Calculated properties

InGaZnO4 (P2/m, #10), Mn atom occupying a Ga lattice site, Ga and Zn ordered in rows, charge 0, spin 2, about Cs symmetry, nucleus: In with 6 O at 2.15 to 2.27 Å, 3.66 Å from the atom with the most spin
functional: r²SCAN on HSE06 geometries
NQCC of ¹¹⁵In: 206 MHz
net unpaired spin inside the atomic Voronoi polyhedron: 0.003 electrons

cubic In2O3, Ga atom occupying an In lattice site, charge +1, spin 1/2, on the In site with 6 O at a mean 2.18 Å, about C1 symmetry, nucleus: In with 5 O at 2.09 to 2.19 Å, 2.54 Å from the atom with the most spin
functional: HSE06
NQCC of ¹¹⁵In: -153 MHz
electric field gradient asymmetry parameter: 0.75
net unpaired spin inside the atomic Voronoi polyhedron: -0.007 electrons
site-projected net spin of s character (PAW sphere): -0.009 electrons
p-orbital spin population in the atom's PAW sphere: -0.008 electrons
d-projected spin magnetization within the atom's PAW sphere: 0.007 electrons